Computed values

| Crystal | Symmetry | Method | Result |
|---|---|---|---|
| Ti2NiGa3 | Pmm2, no. 25 | r2SCAN meta-GGA | elastic constant C11 206 GPa; elastic constant C12 75.4 GPa; elastic constant C13 76.3 GPa; elastic constant C22 255 GPa; elastic constant C23 113 GPa; elastic constant C33 256 GPa |
| DyPtSb | F-43m | r2SCAN meta-GGA | elastic constant C11 181 GPa; elastic constant C12 74.9 GPa; elastic constant C44 54.7 GPa |
| SrZr(PO4)2 | C2/m, no. 12 | r2SCAN meta-GGA | elastic constant C46 -16.7 GPa |
| Ni4IrPt4 | I4/mmm | r2SCAN meta-GGA | elastic constant C11 366 GPa; elastic constant C12 185 GPa; elastic constant C13 196 GPa; elastic constant C33 317 GPa; elastic constant C44 133 GPa; elastic constant C66 74.5 GPa |
| C10H14O3 | P21 | r2SCAN+rVV10 | elastic constant C46 -2.0 GPa |
| LaBi3Ni4O12 | P1 | r2SCAN+U | elastic constant C45 3.1 GPa; elastic constant C46 -7.0 GPa; elastic constant C56 -4.7 GPa |
| CaLa5Bi6 | C2/m | r2SCAN+rVV10 | elastic constant C11 78.8 GPa; elastic constant C12 28.6 GPa; elastic constant C13 40.4 GPa; elastic constant C22 79.2 GPa; elastic constant C23 40.8 GPa; elastic constant C33 67.1 GPa |
| YCr6S8 | R-3, no. 148 | r2SCAN meta-GGA | elastic constant C15 7.1 GPa |